Pt$_2$GaSi in P2$_1$/m, monoclinic, (001) face, thickness t = 6.2 Å by HSE06 (remark: doubtful: it includes the strain energy of another functional's geometry) -> γ$_{surf}$ 1.4 J m⁻²
Ni$_3$In$_4$ in C2/m, monoclinic, (001) face, thickness t = 4.9 Å by BLYP (remark: doubtful: it includes the strain energy of another functional's geometry) -> γ$_{surf}$ 0.6 J m⁻²
YGe2NbO6 in Amm2, (010) surface, 6.2 Å film by SOGGA (remark: doubtful: it includes the strain energy of another functional's geometry) -> γ$_{surf}$ 0.6 J m⁻²
Sr$_3$In$_2$Sn$_2$ in Immm, orthorhombic, (010) face, thickness t = 9.8 Å by HSE06 (remark: doubtful: it includes the strain energy of another functional's geometry) -> γ$_{surf}$ 0.7 J m⁻²
Hf$_4$C$_3$ in R$\bar{3}$m, rhombohedral, (11$\bar{2}$0) face, thickness t = 6.5 Å by HSE06 (remark: doubtful: it includes the strain energy of another functional's geometry) -> γ$_{surf}$ 3.1 J m⁻²
copper diphosphide in P2$_1$/c, monoclinic, (001) face, thickness t = 13.7 Å by MACE-MPA-0 (machine-learned potential) -> γ$_{surf}$ 0.9 J m⁻²
Mg$_2$ZrIr$_3$ in Cmmm, orthorhombic, (010) face, thickness t = 20.1 Å by BEEF-vdW -> γ$_{surf}$ 2.1 J m⁻²
AuInSn2 in R3m, (11-20) surface, 4.3 Å film by r2SCAN -> γ$_{surf}$ 0.5 J m⁻²
RhCo$_5$Ni$_2$ in Pmmn, orthorhombic, (100) face, thickness t = 10.1 Å by PET-OMat-S (machine-learned potential) -> γ$_{surf}$ 2.0 J m⁻²
Ba2SeH2 in P-3m1, (10-11) surface, 6.9 Å film by LDA (remark: doubtful: it includes the strain energy of another functional's geometry) -> γ$_{surf}$ 0.7 J m⁻²
LaCuRhGe$_2$ in I$\bar{4}$m2, tetragonal, (100) face, thickness t = 4.2 Å by PET-OMAD-S (machine-learned potential) -> γ$_{surf}$ 1.2 J m⁻²
Ag3Cu2 in P4/mmm, (101) surface, 11.1 Å film by HISS (remark: doubtful: it includes the strain energy of another functional's geometry) -> γ$_{surf}$ 1.1 J m⁻²
Sr$_2$CaAu in Pnma, orthorhombic, (010) face, thickness t = 15.5 Å by r2SCAN -> γ$_{surf}$ 0.5 J m⁻²
Mg$_4$ScZn$_5$ in P4/mmm, tetragonal, (110) face, thickness t = 9.2 Å by MACE-MPA-0 (machine-learned potential) -> γ$_{surf}$ 0.8 J m⁻²
Bi$_2$SSe$_2$ in Pnma, orthorhombic, (100) face, thickness t = 11.5 Å by r²SCAN+D3(BJ)+SOC (remark: doubtful: it includes the strain energy of another functional's geometry) -> γ$_{surf}$ 0.3 J m⁻²
Sc3GeTe2 in Fddd, (001) surface, 18.0 Å film by HSE06 (remark: doubtful: it includes the strain energy of another functional's geometry) -> γ$_{surf}$ 1.4 J m⁻²
calcium difluoride in Fm$\bar{3}$m, cubic, (311) face, thickness t = 6.5 Å by HSEsol (remark: doubtful: it includes the strain energy of another functional's geometry) -> γ$_{surf}$ 0.9 J m⁻²; vs lab value: CaF2 (Fm-3m): surface energy 0.45 J/m² (298 K)
HfZrCoSi$_2$ in I$\bar{4}$m2, tetragonal, (100) face, thickness t = 3.8 Å by MS0 (remark: doubtful: it includes the strain energy of another functional's geometry) -> γ$_{surf}$ 1.6 J m⁻²
BaMg$_2$Au in R3m, rhombohedral, (11$\bar{2}$0) face, thickness t = 9.6 Å by r²SCAN+SOC (remark: doubtful: it includes the strain energy of another functional's geometry) -> γ$_{surf}$ 0.6 J m⁻²
Cs$_2$PdTeO$_6$ in P$\bar{3}$m1, trigonal, (11$\bar{2}$0) face, thickness t = 9.6 Å by PBEsol -> γ$_{surf}$ 0.3 J m⁻²
zirconium(IV) telluride in C2/m, monoclinic, (010) face, thickness t = 5.8 Å by PET-OMAD-S (machine-learned potential) -> γ$_{surf}$ 1.0 J m⁻²
CdSnS2 in P63mc, (11-20) surface, 4.0 Å film by HSE06 -> γ$_{surf}$ 0.2 J m⁻²
B$_3$N$_2$P in I$\bar{4}$m2, tetragonal, (100) face, thickness t = 5.5 Å by r2SCAN -> γ$_{surf}$ 1.3 J m⁻²
ordered In$_{0.4}$Ga$_{0.6}$As$_{0.4}$Sb$_{0.6}$ in Imm2, orthorhombic, (010) face, thickness t = 8.6 Å by PBEsol -> γ$_{surf}$ 0.5 J m⁻²